DFT results

## cesium hexafluoroantimonate (CsSbF6) (space group No. 166)
r2SCAN results
Sb NQCC (absolute value): 18.5 MHz
highest ν_NQR(Sb): 5.55 MHz
principal EFG component Vzz at the F site: 15.2 ×10²¹ V/m²
(Vxx − Vyy)/Vzz at the F site: 0.07

## Au2Y7Se2 (space group No. 44)
r2SCAN results
D(EF) with spin-orbit interaction: 0.58 per eV per atom

## Cu3P4O14 (space group No. 2)
r2SCAN results
calculated Eg^dir: 0.38 eV

## AgYTe2 (space group No. 156)
r2SCAN+rVV10 results
hole effective mass in the ab plane: 0.71 m₀
hole effective mass along [001]: 0.35 m₀

## Pr5NiPb3 (space group P63/mcm)
r2SCAN results
average Bader charge of Pr: 1.32 e
average Bader charge of Ni: -1.35 e
average Bader charge of Pb: -1.75 e

## FeSbF4 (space group C2/m)
r2SCAN+U results
principal EFG component Vzz at the Fe site: 11.5 ×10²¹ V/m²
(Vxx − Vyy)/Vzz at the Fe site: 0.90
principal EFG component Vzz at the Sb site: -49.2 ×10²¹ V/m²
(Vxx − Vyy)/Vzz at the Sb site: 0.46
Sb NQCC (absolute value): 646 MHz
highest ν_NQR(Sb): 187 MHz

## C15H11N5O (space group No. 2)
r2SCAN+rVV10 shifted to the HSE06 gap results
energy at which direct absorption first reaches 1 per micrometre: 2.91 eV
calculated onset–gap separation (E_onset − E_gap): 0.07 eV
energy at which direct absorption first reaches 10 per micrometre: 3.08 eV
direct-transition absorption coefficient α(589 nm): 0.00 per μm
ideal solar cell efficiency for a 0.5 μm thick absorber with direct absorption only: 5.5 %

## C8H2ClIN2S2Se2 (space group No. 7)
r2SCAN+rVV10 results
average volume of carbon atoms by Bader partitioning: 9.7 Å^3
average volume of hydrogen atoms by Bader partitioning: 6.5 Å^3
average volume of nitrogen atoms by Bader partitioning: 16.3 Å^3
average volume of selenium atoms by Bader partitioning: 27.9 Å^3
average volume of sulfur atoms by Bader partitioning: 23.9 Å^3
average volume of iodine atoms by Bader partitioning: 39.5 Å^3